* Ir2 Mg1 Ta1 [P4/mmm], (110) face, 6.3 Å slab: GGA-PBEsol surface energy 2.41 J/m²